{"formula": "Rb₃AgCr₂O₈", "sg": "P-3m1", "xc": "r2SCAN", "hole mass (in the ab plane) [m_e]": 14}